Crystal; Method; Remark; Reaction enthalpy at 298 K [kJ/mol]
the gas-phase ligand exchange SiH(CH3)3 + AlH3 → SiH2(CH3)2 + AlH2(CH3); PBE0-D3(BJ)//ωB97X-D3(BJ); not checked against measurements; 0.3
gas-phase reaction AsCl3 + NH3 → AsCl2(NH2) + HCl; CCSD(T)//PBE0-D3(BJ); not checked against measurements; 28.9